{"compound": "BaSrPb₂Se₄ (barium strontium lead selenide)", "space_group": "P2/m", "method": "r²SCAN", "bulk modulus [GPa]": 46}
{"compound": "CdScSbS", "space_group": "R3m", "system": "on the lattice of CdInSbS", "method": "GGA-PBEsol", "bulk modulus [GPa]": 41}
{"compound": "Rb₃RhH₆ (rubidium rhodium hydride)", "space_group": "Fm3̄m", "method": "GGA-PBEsol", "bulk modulus [GPa]": 25}
{"compound": "TaRhCoCu", "space_group": "F-43m", "method": "GGA-PBEsol", "bulk modulus [GPa]": 246}
{"compound": "Gd-Pt-Au-In compound Gd₃Pt₂AuIn₃", "space_group": "P6̄2m", "method": "SevenNet-l3i5 (machine-learned potential)", "bulk modulus [GPa]": 88}
{"compound": "Rh10TiGe5", "space_group": "Pm", "method": "PET-OMAD-S (machine-learned potential)", "bulk modulus [GPa]": 197}
{"compound": "RuPd₃Ir₂Si₃ (ruthenium palladium iridium silicide)", "space_group": "Amm2", "method": "r²SCAN", "bulk modulus [GPa]": 222}
{"compound": "V₄InC₂As", "space_group": "P6̄m2", "method": "PET-OMat-S (machine-learned potential)", "bulk modulus [GPa]": 161}
{"compound": "V3Fe4Ga", "space_group": "Pmmm", "method": "MACE-MPA-0 (machine-learned potential)", "bulk modulus [GPa]": 164}
{"compound": "RbAuTeSe₂", "space_group": "C2/c", "method": "r²SCAN", "bulk modulus [GPa]": 15}
{"compound": "SrMnSO6", "space_group": "P312", "method": "r²SCAN", "bulk modulus [GPa]": 132}
{"compound": "Ni5Cu", "space_group": "P-6m2", "method": "r²SCAN", "bulk modulus [GPa]": 194}
{"compound": "BaF2", "space_group": "P4/nmm", "experimental value": "BaF2 (cubic, Fm-3m): bulk modulus 57 GPa (293 K, polycrystal average from single-crystal data)", "method": "GGA-PBEsol", "bulk modulus [GPa]": 57}
{"compound": "Cs2MnF4", "space_group": "I4/mmm", "method": "HSE", "bulk modulus [GPa]": 32}
{"compound": "Ba₃FeSb₂O₆", "space_group": "P3̄m1", "method": "CHGNet 0.3.0 (machine-learned potential)", "bulk modulus [GPa]": 47}
{"compound": "CsAgO", "space_group": "I4/mmm", "system": "on the lattice of CsAuO", "method": "HSE", "bulk modulus [GPa]": 23}